At the PBEsol ΔSCF on r²SCAN geometries level, H in an interstitial position in Cu2O (Pn-3m) (charge +1, atom: Cu with 2 O at 1.88 to 1.93 Å and 5 Cu at 2.40 to 2.50 Å, part of the defect) (remark: such values missed their lab check, which had only other elements) shows a Cu 2p core-level binding energy shift from the defect-free crystal of 0.93 eV.

According to HSE06 ΔSCF on r²SCAN geometries, a pair made of substitutional Sn and Cu in an interstitial position in diamond cubic Si (charge +1, atom: Cu with 9 Si at 2.43 to 2.78 Å and 1 Sn at 2.77 Å, part of the defect) (remark: such values missed their lab check, which had only other elements; one k-point can split like atoms by about 0.3 eV) has a Cu 2p core-level binding energy shift relative to interstitial Cu in charge state +1 of -0.07 eV.

According to PBEsol ΔSCF on r²SCAN geometries, Cu in an interstitial position in 4H-SiC (4H polytype, charge +1, atom: Cu with 4 C at 1.96 to 1.97 Å and 6 Si at 2.30 Å, part of the defect) (remark: such values missed their lab check, which had only other elements; less sure, as charge may have moved towards the hole) has a Cu 2p BE shift referenced to the copper-on-silicon defect with charge -3 of 4.59 eV.

According to HSE06 ΔSCF on r²SCAN geometries, Cu in an interstitial position in baddeleyite-type HfO2 (charge -1, atom: Cu with 4 O at 1.95 to 2.38 Å and 5 Hf at 2.54 to 2.81 Å, part of the defect) (remark: such values missed their lab check, which had only other elements) has a Cu 2p BE shift referenced to the copper-on-hafnium defect with charge -3 of 2.39 eV.